DFT results

MgO (Fm-3m), N on O's site next to a vacancy of O, charge 0, spin 1/2, about C2v symmetry, nucleus: Mg with 5 O at 2.02 to 2.09 Å, with the most spin, mean of 2 alike
functional: DD-PBE0 on HSE06 geometries
remark: the isotropic part lacks core polarization
isotropic HFCC of magnesium-25: -13.6 MHz
axial component b of the ²⁵Mg hyperfine tensor (A$_{∥}$ = A$_{iso}$ + 2b): -1.59 MHz